Computed values

Au2La3N (Cmcm)
functional: r²SCAN
atomic volume: 26.2 Å³/atom

BaScZn4 (P6/mmm)
functional: r²SCAN
incompressibility: 54 GPa

Mg2Pt9V (P4/mmm)
functional: r²SCAN
formation energy: -0.62 eV per atom

Ni9Zn2Zr (P4/mmm)
functional: r²SCAN
μ_Zr: -0.07 Bohr magnetons

CScSnZr2 (P4/mmm)
functional: r²SCAN
atomic volume: 18.8 Å³/atom

Sr(ClO4)2·4H2O (P-1)
functional: r2SCAN+rVV10
modulus of rigidity (G): 9.3 GPa
Young's modulus E: 24.9 GPa
Poisson's ratio: 0.34
volumetric mass density: 2.48 g/cm^3
B: 24.9 GPa
universal anisotropy factor AU: 1.3

Ca5As4 (Cmce)
functional: r2SCAN+rVV10
calculated energy band gap: 0.45 eV

AuY5 (C2/m)
functional: r²SCAN
bare plasma frequency ωpl: 2.36 eV
RMS Fermi velocity: 2.67 ×10⁵ m/s
interconnect figure of merit ρλ: 26.1 ×10⁻¹⁶ Ω m²
smallest intraband plasma frequency: 1.93 eV
plasma frequency along the direction where it is highest: 2.76 eV
ρ × λ (best axis): 20.2 ×10⁻¹⁶ Ω m²

Cu2Se2TeZr (C2/m)
functional: r2SCAN+SOC
r2SCAN band gap with spin-orbit coupling: 0.23 eV

C6H12ClNO2 (P21)
functional: r2SCAN+rVV10
calculated lowest direct bandgap: 5.51 eV

BaCuSb2 (Cmcm)
functional: r2SCAN+rVV10
absorption cross section per particle volume (C_abs/V) for a small sphere immersed in water, 400 to 700 nm: 17 μm²/μm³
absorption cross section per particle volume (C_abs/V) for a small sphere immersed in water, 700 to 1350 nm: 7.7 μm²/μm³

F6Hg2Mg2O (Fd-3m)
functional: r²SCAN
atomic volume: 12.4 Å³/atom

Br2C2CeY (Cm)
functional: r2SCAN+rVV10
Y-site Vzz: -5.59 ×10²¹ V/m²
quadrupole asymmetry parameter for yttrium: 0.29

C8H8CuN2O6 (P2_1/c)
functional: r2SCAN+rVV10
incompressibility: 15 GPa

YScF6 (Fm-3m)
functional: r²SCAN
electron effective mass: 2.40 m_e

C4H5N2SCl (Cmcm)
functional: r2SCAN+rVV10
energy offset between the first and second valence bands: 0.00 eV